Simulation summary

- hydroxylated MgO(111), with 13.1 bridging OH per nm², band of the O-H stretch of weakly hydrogen-bonded OH bonded to three Mg and Mo (2 modes per cell) at the reacting site after the step O-H* + MoO2Cl2 → O-MoO2Cl* + HCl, 0.9 nm² surface cell: DFT (PBEsol) (remark: such values missed their lab check in r2SCAN+rVV10; the product may have lower forms) harmonic wavenumber (intensity-weighted mean) 3617 cm-1
- otherwise H-covered Ge(110), band of the bend of GeH bonded to three Ge (2 modes per cell) at the reacting site before the step AsH3(g) → AsH2* + H* (at two bonded surface atoms (bare Ge and bare Ge)), 1.4 nm² cell: DFT (PBEsol) harmonic wavenumber (intensity-weighted mean) 545 cm-1
- β-Si3N4 in P63/m, Mg_Si–Hf_Si, charge 0, C1 symmetry, local vibrational mode: the highest of 4, mostly of atoms other than the defect's Mg: HSE06 at r2SCAN's lattice harmonic wavenumber 1212 cm-1
- 4H-SiC, Sc_Si–C_Si, 4H polytype, charge 0, Cs symmetry, local vibrational mode: the 3rd highest of 4, mostly of atoms other than the defect's C, in a phonon gap: PBEsol at r2SCAN's lattice (remark: its lab check passed, but had no case like this) harmonic wavenumber 665 cm-1
- sinoite (Si2N2O), V_N–B_Si, charge 0, C1 symmetry, local vibrational mode: the 2nd highest of 2, mostly of atoms other than the defect's B, in a phonon gap: PBEsol at r2SCAN's lattice (remark: its lab check passed, but had no case like this; may lie within the host's longitudinal optical band) harmonic wavenumber 781 cm-1
- amorphous SiO2 with 4.1 OH per nm², band of the antisymmetric Si-Cl stretch of Cl bonded to Si (one mode per cell) at the reacting site before the step O-SiHCl2* + H2O → O-SiHCl(OH)* + HCl (earlier: SiHCl3 binds at O-H and loses Cl as HCl), 1.5 nm² cell: rev-vdW-DF2 (remark: such values missed their lab check in r2SCAN+rVV10; one small patch, and a learned potential made the glass; less sure, as it couples to atoms that were held) harmonic wavenumber 557 cm-1
- gaseous GeFCl⁺, doublet, cation of: chlorofluorogermylene: ωB97X-D3(BJ) harmonic wavenumber (mode 1 of 3 in ascending order) 171 cm-1, harmonic wavenumber (mode 2 of 3 in ascending order) 460 cm-1, harmonic wavenumber (mode 3 of 3 in ascending order) 789 cm-1
- pristine Ru(0001), band of the in-plane vibration of H bonded to three Ru (the lower in wavenumber of 2 such; one mode per cell) at the reacting site before the step OMe* + H* → MeOH (earlier: MeOH dissociates at a bond to H), 1.0 nm² surface cell: DFT (PBEsol) (remark: such values missed their lab check in r2SCAN+rVV10) harmonic wavenumber 804 cm-1